orthorhombic PuRuSi (Pnma) by r²SCAN -> plasma frequency 1.10 eV, Fermi velocity v_F (rms) 1.21 ×10⁵ m/s, electrical resistivity times electron MFP 53.2 ×10⁻¹⁶ Ω m², lowest Drude plasma frequency 0.82 eV, highest plasma frequency ω_p in any direction 1.42 eV, ρλ product along the best axis 33.5 ×10⁻¹⁶ Ω m²
triclinic C28H24Co2N6O12 (P-1) by r²SCAN+rVV10 -> electron m* at 8° relative to [1−10] 1.5 m₀, electron m* at 7° relative to [110] 9.3 m₀
monoclinic Rb4Re6S13 (C2/c) by r²SCAN+rVV10 -> hole effective mass m_h* at 7° to the [10−1] axis 0.86 m₀, m_h* (24° from a*) 3.3 m₀, hole effective mass along [010] 6.0 m₀
triclinic UI4Br (P-1) by r²SCAN+rVV10 -> average U Bader charge 2.02 e, average I Bader charge -0.39 e, average Br Bader charge -0.47 e